Calculated properties

Within r2SCAN, Cu3AlS4 (I-42m) is found to have a heat of formation of -0.6 eV per atom. Within r2SCAN, Ag12In3Sn (P4/mmm) is found to have a heat of formation of 0.0 eV per atom. Within r2SCAN, Pd7GaAs2 (I4/mmm) is found to have a heat of formation of -0.4 eV per atom. Within r²SCAN+rVV10, Hg2Sb3I (C2/c) is found to have a heat of formation of -0.1 eV per atom. Within r²SCAN+U, lanthanum chromium molybdenum oxide (LaCrMoO6) (P-31c) is found to have a heat of formation of -2.6 eV per atom. Rb2UOCl5 (I4mm) was studied in r²SCAN+U, where its heat of formation equals -2.3 eV per atom. Within r2SCAN, the Y-Mn-Sn compound Y3Mn2Sn7 (Cmmm) is found to have a heat of formation of -0.3 eV per atom. Within r²SCAN+rVV10, potassium terbium sulfide (KTbS2) (R-3m) is found to have a heat of formation of -2.2 eV per atom. Within r²SCAN+rVV10, PdCr(NH3)4O4 (I41/amd) is found to have a heat of formation of -0.8 eV per atom. the Ca-Y-Ag-Au compound CaYAgAu (F-43m) was studied in r2SCAN, where its heat of formation equals -0.6 eV per atom. Within r2SCAN, scandium titanium tantalum nitride (ScTi2TaN4) (P2/m) is found to have a heat of formation of -1.8 eV per atom. Within r2SCAN, the Sr-Pd-Zn compound Sr2Pd2Zn3 (C2/m) is found to have a heat of formation of -0.5 eV per atom. Ta4BSe5 (C2/m) was studied in r2SCAN, where its heat of formation equals -0.9 eV per atom. Within r2SCAN, erbium cobalt boride (ErCo12B6) (R-3m) is found to have a heat of formation of -0.2 eV per atom. MgV3(P2O7)2 (P21/c) was studied in r²SCAN+U, where its heat of formation equals -2.5 eV per atom. potassium actinium hafnium oxide (KAcHfO4) (I4mm) was studied in r2SCAN, where its heat of formation equals -3.3 eV per atom. the Co-Pd-Al compound Co3PdAl4 (P4/mmm) was studied in r2SCAN, where its heat of formation equals -0.6 eV per atom. thallium protactinium telluride (Tl5PaTe5) (C2/m) was studied in r²SCAN+rVV10, where its heat of formation equals -0.5 eV per atom. Within r2SCAN, the Mg-Au-Zn-Al compound MgAu2ZnAl (P3m1) is found to have a heat of formation of -0.4 eV per atom. HfTiAu6 (Pmm2) was studied in r2SCAN, where its heat of formation equals -0.4 eV per atom. C15H18N2 (P-1) was studied in r²SCAN+rVV10, where its heat of formation equals -0.1 eV per atom. the V-Fe-Co compound V2FeCo2 (Cmc21) was studied in r2SCAN, where its heat of formation equals 0.0 eV per atom. Within r2SCAN, yttrium scandium sulfide (Y4ScS4) (I4/m) is found to have a heat of formation of -2.0 eV per atom. Within r2SCAN, Ba2Mn2S5 (C2/m) is found to have a heat of formation of -1.5 eV per atom. cesium plutonium oxide (Cs5PuO6) (C2/m) was studied in r2SCAN, where its heat of formation equals -2.0 eV per atom. the Li-Y-Bi compound Li3YBi2 (P-3m1) was studied in r2SCAN, where its heat of formation equals -0.8 eV per atom. NiRh4In5 (P4/mmm) was studied in r2SCAN, where its heat of formation equals -0.4 eV per atom. cadmium gallium tungsten oxide (CdGaWO5) (C2/c) was studied in r²SCAN+U, where its heat of formation equals -1.9 eV per atom. K2CeScS4 (P2/m) was studied in r²SCAN+rVV10, where its heat of formation equals -2.1 eV per atom. barium indium nitride (Ba9In3N2) (P-3m1) was studied in r2SCAN, where its heat of formation equals -0.5 eV per atom. Within r2SCAN, the V-Ga compound V8Ga (I4/mmm) is found to have a heat of formation of -0.1 eV per atom. magnesium manganese tin oxide (MgMnSnO4) (Imma) was studied in r²SCAN+U, where its heat of formation equals -2.3 eV per atom.